{"formula": "reaction MoCp2Cl2* → Mo(cyclo[CCHCHCHCH])CpCl2* + H* on Mo(110)", "xc": "rev-vdW-DF2", "remark": "this method missed its lab check; it probably has a faster way to split; no saddle, as the path falls straight to the products; further bonds break past the saddle; the top lies below the separated reactants or products", "activation energy along the proposed path, from the adsorbed reactant [eV]": -0.03, "peak energy of the proposed reaction pathway with respect to the gaseous reactant [eV]": -3.31}